Calculated properties

According to LAK on r2SCAN geometries, an O atom (bonded to 2 In, 1 Ga and 1 Zn; 3.72 Å from the defect) at interstitial H (charge -1; as H on metal; nearest metals Zn at 1.6 Å, Zn at 1.8 Å, Ga at 3.0 Å, Zn at 3.4 Å and Zn at 3.4 Å) in a-InGaZnO4 (cooling rate 3 K/ps) (remark: such values missed their lab check; a learned potential made the glass; usually not the lowest form at this charge; includes a lasting rearrangement of the glass; the sign means little, as η is near 1) has a ¹⁷O quadrupolar coupling constant C_Q of 2.92 MHz.

At the harmonic transition-state theory on r2SCAN+rVV10//rev-vdW-DF2 level, the reaction Ru(chd)(CO)3* → Ru(cyclo[CH2CHCHCHCHCH])(CO)3* + H* on Ru(0001) precovered with 7.5 H per nm² (1.59 nm² cell, chd: 1,3-cyclohexadiene) (remark: the same calculation in rev-vdW-DF2 missed its lab check on clean surfaces' barriers; may be too fast, as any rise to the separated fragments isn't counted) shows a log10(k_f/s⁻¹) at 200 °C of 9.6, a log10(k_f/s⁻¹) at 300 °C of 10.4, a log10(k_f/s⁻¹) at 400 °C of 11.1 and a log₁₀ of the reaction probability per gas-surface collision at 300 °C, without blocking by the layer of 0.0.

At the rev-vdW-DF2 level, N adatom on Mo(321) precovered with 9.0 C atoms per nm² (1.11 nm² cell) (remark: this method missed its lab check on clean surfaces; the surface itself rearranges; the search may have missed a lower arrangement of the layer; may include a further rebuilding of the surface) shows an energy of formation from NH3(g) and H2(g) of -0.49 eV and a coverage-induced change in adsorption energy from the clean surface (positive if weaker) of 0.36 eV.

At the HSE level, a nickel-for-aluminum substitution (Ni_Al) in aluminium nitride (net spin 3 μB at charge 0 and 2 μB at charge -1) shows a mass-weighted structural difference ΔQ = (Σ m_i ΔR_i²)^½ between charge states 0 and -1 of 0.86 amu^½ Å and a largest atom displacement on changing charge state, 0/-1 of 0.12 Å.